{"compound": "CuAu-type GaCuS₂", "method": "rVV10", "remark": "doubtful: the gap is so narrow that the bands may be inverted", "effective mass of electrons [mₑ]": 0.07, "experimental value": "GaCuS2 (I-42d): electron mass 0.13 m_e (phase-shift-difference)"}
{"compound": "FeInLa₂O₆", "space_group": "No. 148", "method": "HSE06", "remark": "not the ground state", "effective mass of electrons [mₑ]": 1.69}
{"compound": "InSr₂KBr₆", "space_group": "No. 146", "method": "r²SCAN+SOC", "effective mass of electrons [mₑ]": 0.93}
{"compound": "Lu₂CaO₄", "space_group": "No. 227", "method": "AM05", "effective mass of electrons [mₑ]": 0.40}
{"compound": "Zn₃CdBe₄Te₈", "space_group": "No. 156", "method": "PBEsol", "effective mass of electrons [mₑ]": 0.34}
{"compound": "BaCaGe4O10", "space_group": "P1", "method": "r²SCAN", "effective mass of electrons [mₑ]": 0.34}
{"compound": "Ag₂CaSiS₄", "space_group": "No. 23", "method": "MVS", "effective mass of electrons [mₑ]": 0.33}
{"compound": "ScK₂SbTe₄", "space_group": "No. 10", "method": "r²SCAN", "effective mass of electrons [mₑ]": 0.24}